Simulation summary

With HSE06 hybrid DFT, we obtain for Cd₂Pd₃Si [No. 166] a calculated band gap Eg of 0.0 eV.
With HSE03, we obtain for In₃P₂ [No. 164] a calculated band gap Eg of 0.0 eV.